Task: estimate the r2SCAN result for the (0 1 0) surface of RuAgO$_{4}$ (space group No. 2) (14.4 Å film).
Answer: average nearest-neighbor distance ⟨d$_{NN}$⟩ 1.807 Å, film thickness measured between the outermost atomic centers 13.52 Å and minimum distance between any two atoms 1.397 Å